Ag₅Zr₃ (P4/mmm) by PBEsol -> calculated band gap 0.00 eV
MgCaBa₆(100) surface (I4/mmm), 15.9 Å thick film by r²SCAN -> work function φ 2.40 eV
K₂RbSbBr₆ (R3), Te atom occupying a Br lattice site (site 2 of 2), 1 out of 18 by r²SCAN -> net magnetic moment of the simulation cell (spin only) 1 Bohr magnetons, maximum local spin moment 0.446 Bohr magnetons
PdKRbBr₄ (Pmmm), Na atom occupying a Rb lattice site, 1 out of 8 by PBEsol -> substitution energy E_sub 0.71 eV